Simulation summary

amorphous MoO3 with 4.1 OH per nm² (a model of molybdenum's native oxide), reaction O-H* + Ru(EtCp)2 → O-Ru(EtCp)* + EtCpH (Ru(EtCp)2 = bis(ethylcyclopentadienyl)ruthenium) at a full inhibitor layer of ethanol (bound by EtOH + OH* → C2H5O* + H2O; 3.4 per nm²), 1.46 nm² cell by HSE06-D3(BJ)//r2SCAN+rVV10 (remark: not checked against measurements; its electronic state is in doubt; one patch of a glass that a learned potential made) → final-state energy with products adsorbed, relative to reactants at infinite separation -0.27 eV, reaction energy from the separated reactants to the separated products 0.93 eV